| Crystal | Space group | Method | DOS at the Fermi level [per eV per atom] |
|---|---|---|---|
| HfTi$_{3}$Pd$_{12}$ | P4/mmm | r²SCAN | 0.30 |
| MgZnBi | C2/m | r²SCAN+rVV10 | 0.19 |